{"compound": "HfUN₂", "space_group": "P4/mmm", "method": "DFT-PBEsol", "V/N [Å³ per atom]": 12.6}